Simulation summary

Within hybrid DFT (HSE06), tetragonal Mn2CoZn(110) surface (No. 99) (6.0 Å film) (remark: doubtful) is found to have a workfunction of 4.62 eV. Heusler MgPd2Sb(110) surface (4.6 Å film) was studied in WC, where its workfunction equals 4.22 eV. monoclinic CoPdNi(100) surface (No. 12) (10.6 Å film) was studied in r2SCAN+rVV10, where its workfunction equals 4.67 eV. tetragonal Nb3Ru4Al(110) surface (No. 123) (10.8 Å film) was studied in BEEF-vdW, where its workfunction equals 4.51 eV. Within r2SCAN+D3(BJ), the (101) surface of Sc5AuCu4 (P4/mmm) (12.7 Å film) is found to have a workfunction of 3.62 eV. monoclinic Pd5Ag2(110) surface (No. 15) (9.0 Å film) was studied in hybrid DFT (HSE06), where its workfunction equals 4.66 eV. Within hybrid DFT (HSE06), rhombohedral Y4AuCu2Zn(10-10) surface (No. 166) (4.3 Å film) is found to have a workfunction of 3.06 eV. Within DFT (PBEsol), orthorhombic WIr2Al8(001) surface (No. 71) (11.0 Å film) is found to have a workfunction of 4.77 eV.